Task: estimate the PET-OMat-S (machine-learned potential) result for Au2Pr2Sn in P4/mbm.
Answer: bulk elastic modulus 68 GPa

Q: What does rev-vdW-DF2 give for rhombohedral graphite (C) (initial structure: C2/m)?
A: The bulk elastic modulus is 159 GPa.
Experiment gives C (diamond, Fd-3m) a bulk modulus of 440 GPa.